Computed values

Compound & Space group & Functional & Volumetric mass density [g/cc] & Nearest-neighbor distance averaged over all atoms [Å] & Unit-cell edge length a [Å] & Unit-cell edge length c [Å] & ⟨dNN⟩ (Sn site, 6-fold coordination) [Å] \\
\hline
Sn2SSe3 & P-3m1 & r²SCAN+D3(BJ) & 5.712 & 2.721 & 3.725 & 24.50 & 2.730 \\